DFT results

Q: What does PBEsol give for tetragonal TiSi₄C₅ (I4̄, tetragonal) ((001) in-plane biaxial strain of +3.6%)?
A: The cell volume per atom is 11.2 Å³/atom.

Q: What does PET-OMAD-S (machine-learned potential) give for V3W2 (R-3m)?
A: The cell volume per atom is 14.0 Å³/atom.

Q: What does LDA give for tetragonal ordered FeSi₀.₅Ge₀.₅ (P4/mmm, tetragonal)?
A: The cell volume per atom is 10.6 Å³/atom.

Task: estimate the r2SCAN result for cubic VRhCo₄ (F4̄3m, cubic) (remark: doubtful).
Answer: cell volume per atom 12.0 Å³/atom

Q: What does MACE-MPA-0 (machine-learned potential) give for CuCoZnGa (F-43m)?
A: The cell volume per atom is 12.4 Å³/atom.

Q: What does PET-MAD-S 1.6+D3(BJ) (machine-learned potential) give for orthorhombic ordered Rb₀.₅K₀.₅BrF (Cmcm, orthorhombic) ((100) in-plane biaxial strain of -1.5%)?
A: The cell volume per atom is 24.3 Å³/atom.

Task: estimate the PET-OMAD-S (machine-learned potential) result for orthorhombic AgSbSe (Pnma, orthorhombic).
Answer: cell volume per atom 28.4 Å³/atom

Task: estimate the MACE-MPA-0 (machine-learned potential) result for K2RuO2Cl4 (I4/mmm).
Answer: cell volume per atom 28.0 Å³/atom